{"formula": "KCuS", "sg": "Pnma", "case": "(001) surface, 12.4 Å film", "xc": "HISS", "ionization energy [eV]": 5.0}
{"formula": "BaSrGeS4", "sg": "No. 11", "case": "B incorporated on the Ge sublattice (B_Ge), dopant: B, 12.5%", "xc": "r2SCAN+SOC", "calculated widest gap near the Fermi level [eV]": 2.768, "calculated gap between filled and empty levels [eV]": 0.000}
{"formula": "(111)-oriented vacancy-ordered double perovskite Cs2TeCl6 surface", "case": "12.0 Å thick film", "xc": "DFT-r2SCAN", "ionization energy [eV]": 6.2}
{"formula": "Zr6Al2P", "sg": "P-62m", "case": "(10-10) surface, 6.5 Å film", "xc": "DFT-PBEsol", "density of states within about 0.2 eV of the Fermi level [states/eV per atom]": 1.354}